Simulation summary

- monoclinic CoAsP (space group P2$_1$/c, No. 14): HSE06 theoretical band gap 0.72 eV
- K3Zr(SO4)3F (space group R3): HSE06 theoretical band gap 4.51 eV
- LiMg3AlTe5 (space group C222): r²SCAN bulk modulus 35 GPa
- orthorhombic Rb$_2$Zn$_2$ZrSeS$_4$ (space group Cmcm, No. 63): r²SCAN bulk modulus 33 GPa